H interstitial in amorphous In-Ga-Zn-O (In:Ga:Zn = 1:1:2), 162-atom sample no. 7, Fermi level at the conduction band minimum, against ½H2 / HISS (remark: a learned potential made the glass; the activation energy is too high, to judge by measurements; corrected for the glass's own relaxation) / sum of the lowest formation energy and the long-range migration barrier, charge +1 0.68 eV
the aqueous cleavage of the Si-N bond of Si(NH2)3-NHSiH3 (a cluster model of silicon nitride) by two HF, 3 further explicit waters, etchant at 1 mol/L, its parts already together, associative path / ωB97M-V/SMD//B3LYP-D4 (remark: this method missed its lab check; the change with temperature is unreliable; probably overstates the barrier, as another protonated group would leave first; ωB97M-V's Si-N barriers are far below those from measured etch rates) / maximum Gibbs energy rise from the reactants or any minimum to a later transition state at 80 °C 47.9 kJ/mol / log10 of the reaction rate per bond in 1/s from the Eyring equation at 80 °C with the preassociated etchant complex at 1 M 5.8